vacancy on the W sublattice paired with a neighbouring H adatom in free-standing monolayer 2H-WSe2; rev-vdW-DF2 (remark: not checked against measurements); formation energy when neutral (from H2 gas and bcc W) 5.02 eV
substitutional Zr–Se vacancy complex, with Zr at the Mo site, in freestanding monolayer 2H-MoSe2; rev-vdW-DF2 (remark: not checked against measurements); formation energy when neutral (from hcp Zr, bcc Mo and solid Se) 1.92 eV
carbon ad-atom on a single freestanding sheet of 2H-phase MoS2; rev-vdW-DF2 (remark: the same atoms are lower as another defect; not checked against measurements); formation energy when neutral (from graphite) 5.44 eV
Pd_W point defect in suspended monolayer 2H-WS2; r²SCAN+rVV10 (remark: not checked against measurements); neutral defect formation energy E_f with respect to fcc palladium and bcc tungsten 4.93 eV
Ge on B's site beside an adatom of H in free-standing monolayer h-BN; r²SCAN+rVV10 (remark: depends on the cell's size; a lower bound, as the guest's own compounds aren't counted; not checked against measurements); formation energy when neutral (B-rich, with Ge from diamond-structure Ge and H from H2 gas) 3.50 eV; formation energy when neutral (N-rich, with Ge from diamond-structure Ge and H from H2 gas) 0.81 eV
Br_Te point defect in suspended monolayer 2H-MoTe2; HSE06 (remark: a lower bound, as the guest's own compounds aren't counted; not checked against measurements); zero-charge defect formation energy, molybdenum-rich growth conditions, solid Br as reference phase 0.19 eV; zero-charge defect formation energy, tellurium-rich growth conditions, solid Br as reference phase 0.69 eV